DFT results

We ran mBEEF on the point defect V_Sc^{×} in tetragonal Sc2ZrGaN (P4/mmm) (supercell size: 30 atoms) and found that its D(E) averaged from about 0.4 eV below to about 0.4 eV above EF is 0.478 states/eV per atom.
We ran AM05 on the point defect H_i^{×} in hexagonal BaIrGa2 (P63/mmc) (supercell size: 32 atoms) and found that its D(E) averaged from about 0.4 eV below to about 0.4 eV above EF is 0.661 states/eV per atom.
When triclinic Hf2Zr6CN7 (P-1) is calculated with AM05, the D(E) averaged from about 0.4 eV below to about 0.4 eV above EF is 0.302 states/eV per atom.
When the point defect Hf_In^{×} (next to 4 Hf, 2 In and 6 Ti) in monoclinic Hf2Ti4In3 (C2/m) (supercell size: 27 atoms) is calculated with HSE06, the D(E) averaged from about 0.4 eV below to about 0.4 eV above EF is 0.611 states/eV per atom.